First-principles data

product complex for the gas-phase ligand-exchange reaction ZrCl4 + AlI3 → ZrCl3I + AlClI2, multiplicity: singlet by PW6B95-D3(BJ)//ωB97X-D3(BJ) (remark: not checked against measurements) => enthalpy relative to the separated reactants at 298 K -101.5 kJ mol⁻¹
L12 YPd3 [Pm-3m] by r²SCAN + Boltzmann transport with electron-phonon scattering (remark: this method missed its lab check on Hall coefficients for a constant mean free path) => ordinary Hall coefficient for ωcτ ≪ 1 at 295 K (RH < 0 for electrons) 1.71 ×10⁻¹⁰ m³/C, phonon-limited μH(295 K) 25 cm²/Vs
clean W(110), reaction Ru(acac)2(CO)2 → C12H13O6Ru* + H* (by C-H scission; Ru(acac)2(CO)2 = bis(acetylacetonato)dicarbonylruthenium), 1.48 nm² periodic slab, gas held at 10 Pa by transition-state theory on optB88-vdW//r²SCAN+rVV10 (remark: r2SCAN+rVV10 missed its lab check on sticking probabilities; a lower path may exist) => log10 kr (reverse reaction, kr in s⁻¹) at 250 °C 4.3, log10 of the fraction of impinging molecules that react at 250 °C 0.0
gas-phase silylation Pt(acac)2 + SiH4 → Pt(SiH3)(acac) + Hacac, Hacac: acetylacetone (enol), acac: acetylacetonate by transition-state theory with Eckart tunneling on PBE0-D3(BJ)//ωB97X-D3(BJ) (remark: not checked against measurements; a far lower saddle may exist) => log₁₀ of the rate coefficient in cm³ molecule⁻¹ s⁻¹ at 100 °C in the high-pressure limit -27.0, log₁₀ of the rate coefficient in cm³ molecule⁻¹ s⁻¹ at 200 °C in the high-pressure limit -23.8, log₁₀ of the rate coefficient in cm³ molecule⁻¹ s⁻¹ at 300 °C in the high-pressure limit -21.7, log₁₀ of the rate coefficient in cm³ molecule⁻¹ s⁻¹ at 400 °C in the high-pressure limit -20.2
bare (100) face of TiN, reaction HfCl4 → HfCl3* + Cl* at a full inhibitor layer of aniline (bound by aniline → C6H6N* + ½ H2; 4.5 per nm²), 1.78 nm² periodic slab, gas held at 10 Pa by transition-state theory on r²SCAN+rVV10 (remark: not checked against measurements; from a constrained structure, not a true saddle; other bonds change too; the inhibitors move aside, over an unknown barrier; with estimated vibrations) => log10(r_net / s⁻¹) per site at 150 °C, competing reactions neglected -12.2, log10(r_net / s⁻¹) per site at 250 °C, competing reactions neglected -10.1, log10(r_net / s⁻¹) per site at 350 °C, competing reactions neglected -8.6
bare (110) face of GaAs, Cl atom (in ClH2Si; bonded to Si) of reacted SiH2Cl2 (split into ClH2Si (on As) and Cl (on Ga)), θ = 0.74 nm⁻² by r²SCAN ΔSCF on r²SCAN+rVV10 geometries (remark: its lab check passed, but had no case like this; other products may be lower) => Cl 2p3/2 core-electron binding energy (CEBE) from the adsorbate-free substrate's vacuum level on a scale anchored to one measured line 204.86 eV
gas-phase reaction RuCp2 + H2O → RuCp(OH) + CpH by PBE0-D3(BJ) => absolute value of the TS imaginary frequency 1013 1/cm, length of the O-H bond being cleaved at the first-order saddle point 1.342 angstrom, length of the Ru-C bond being cleaved at the first-order saddle point 2.953 angstrom, dTS(C-H), forming bond 1.273 angstrom, dTS(Ru-O), forming bond 2.070 angstrom
clean (2 × 1) Si(001) surface, band of the antisymmetric deformation of GeH3 bonded to Si (2 modes per cell) at the reacting site after the step GeH4(g) → GeH3* + H* (at the two atoms of one dimer (bare Si and bare Si)), 2.4 nm² supercell by r²SCAN+rVV10 (remark: not checked against measurements; this method's intensities are noisy on Si and Ge, and weak ones by twofold or more; the product may have lower forms) => infrared intensity per cell for polarization perpendicular to the surface 1.6 km/mol